First-principles data

a-SiO$_{2}$ (4.1 OH/nm²), C atom (in a molecule with no bond to the surface; bonded to 2 H, O and C) of intact adsorbed BuOH, at a coverage of 0.69/nm²
functional: PBEsol ΔSCF on r2SCAN+rVV10 geometries
remark: its lab check passed, but had no case like this; one small patch, and a learned potential made the glass; the surface is metastable, as it has a lower form
core-level C 1s binding energy (from the vacuum level of the adsorbate-free surface, calibrated to one measured line): 291.89 eV